[DFT-HSE06] YCoF5 (space group C2/c, No. 15): calculated band gap E_g = 5.06 eV
[PBEsol+U] SrNi3O4 (space group Cmmm): calculated band gap E_g = 0.00 eV
[DFT-HSE06] In2Al5As6Sb (space group R3m, No. 160): calculated band gap E_g = 0.38 eV
[MN12-SX] TaMoC2 (space group P-6m2, No. 187), strained +6.75% in shear between [0001] and [11-20]: calculated band gap E_g = 0.00 eV
[DFT-r2SCAN] TaW3S5Te3 (space group P3m1, No. 156), -0.75% isotropic strain within the (0001) plane: calculated band gap E_g = 0.00 eV
[DFT-r2SCAN] MnRhNiAl (space group Pmmm, No. 47), lattice parameters set to MnRhNiGa values: calculated band gap E_g = 0.00 eV
[DFT-r2SCAN] CoNi6AgAl8 (space group Cmmm, No. 65): calculated band gap E_g = 0.00 eV
[DFT-r2SCAN] Ru7GeSi6 (space group P4/mmm, No. 123): calculated band gap E_g = 0.00 eV